Simulation summary

r2SCAN gives CaNiRh (P4122) a D_calc of 6.88 g cm⁻³, a cohesive energy of 4.40 eV per atom and a density of states at the Fermi level of 0.56 per eV per atom.
r2SCAN gives In6TeO12 (R-3) a D_calc of 7.16 g cm⁻³, a decomposition energy ΔEd (compound minus competing phases) of 4 meV/atom and a cohesive energy of 4.39 eV per atom.
r2SCAN predicts that La6OsCd2 (Immm) has a D_calc of 7.19 g cm⁻³, a decomposition energy ΔEd (compound minus competing phases) of 41 meV/atom, a cohesive energy of 3.99 eV per atom and a density of states at the Fermi level of 1.09 per eV per atom.
r2SCAN predicts that SrB2O4 (I-4) has a D_calc of 3.99 g cm⁻³ and a cohesive energy of 6.44 eV per atom.
r2SCAN predicts that RbGaH2 (Cmcm) has a D_calc of 3.27 g cm⁻³, a decomposition energy ΔEd (compound minus competing phases) of 7 meV/atom and a cohesive energy of 2.36 eV per atom.
r2SCAN gives Nb5GaSn2 (I4/mcm) a D_calc of 8.73 g cm⁻³, a decomposition energy ΔEd (compound minus competing phases) of -30 meV/atom, a cohesive energy of 5.50 eV per atom and a density of states at the Fermi level of 0.55 per eV per atom.
PBE gives KTiBi (P4/nmm) a D_calc of 5.14 g cm⁻³, a decomposition energy ΔEd (compound minus competing phases) of 83 meV/atom, a cohesive energy of 3.07 eV per atom and a density of states at the Fermi level of 0.66 per eV per atom.
Experimentally, EuOCl (P4/nmm) has a density of 6.42 g/cm³. r2SCAN gives EuOCl (R-3m) a D_calc of 5.37 g cm⁻³, a decomposition energy ΔEd (compound minus competing phases) of 28 meV/atom and a cohesive energy of 4.97 eV per atom.
As measured, BiFeO3 (R3c) has a density of 8.31 g/cm³ (polycrystal, pycnometer). PBE+U gives BiFeO3 (P213) a D_calc of 7.61 g cm⁻³.
Experimentally, FeSe (P4/nmm) has a density of 6.7 g/cm³ (300 K) and a cohesive energy of 707 kJ/mol (heats of formation). r2SCAN predicts that FeSe (P4/nmm) has a D_calc of 5.02 g cm⁻³ and a cohesive energy of 4.01 eV per atom.
Experimentally, YScS3 (orthorhombic, Pna21) has a density of 3.63 g/cm³ (single crystal, X-ray density). r2SCAN gives YScS3 (Pnma) a D_calc of 3.59 g cm⁻³, a decomposition energy ΔEd (compound minus competing phases) of 11 meV/atom and a cohesive energy of 5.70 eV per atom.
r2SCAN+U predicts that ArFeF4 (P21/c) has a D_calc of 2.68 g cm⁻³.